harmonic transition-state theory on r2SCAN+rVV10//rev-vdW-DF2 run on the reaction CH2CHO* + O* → CH2CO* + OH* on Ru(0001) (remark: the same calculation in rev-vdW-DF2 missed its lab check on barriers) finished: log10 of the forward rate constant in s⁻¹ at 200 °C, per site at unit coverages = -1.1, log10 of the forward rate constant in s⁻¹ at 300 °C, per site at unit coverages = 1.4, log10 of the forward rate constant in s⁻¹ at 400 °C, per site at unit coverages = 3.2, 300 °C reverse rate constant per site at unit coverages, log10(k/s⁻¹) = 4.9
harmonic transition-state theory on RPBE//rev-vdW-DF2 run on Rh(C2H4)(acac)* → Rh(C2H4)* + acac* on Rh(111), acac: acetylacetonate finished: log10 k_fwd (s⁻¹) at 200 °C = 11.9, log10 k_fwd (s⁻¹) at 300 °C = 12.1, log10 k_fwd (s⁻¹) at 400 °C = 12.2, 300 °C reverse rate constant per site at unit coverages, log10(k/s⁻¹) = 10.1
harmonic transition-state theory on RPBE//rev-vdW-DF2 run on reaction Sc(CH3CH(CH2)CH3)Cl2* → Sc(CH3C(CH2)CH3)Cl2* + H* on Al/Sc-terminated Al3Sc(111) (remark: the barrier may be too low, as DFT didn't follow the whole path) finished: log10 k_fwd (s⁻¹) at 200 °C = 7.3, log10 k_fwd (s⁻¹) at 300 °C = 8.3, log10 k_fwd (s⁻¹) at 400 °C = 9.1, 300 °C reverse rate constant per site at unit coverages, log10(k/s⁻¹) = 5.9
harmonic transition-state theory on rev-vdW-DF2 run on bond scission of adsorbed SiHCl that gives SiH* and Cl* on molybdenum (321) (remark: this method missed its lab check on barriers) finished: log10 k_fwd (s⁻¹) at 200 °C = 11.6, log10 k_fwd (s⁻¹) at 300 °C = 11.8, log10 k_fwd (s⁻¹) at 400 °C = 11.8, 300 °C reverse rate constant per site at unit coverages, log10(k/s⁻¹) = 1.2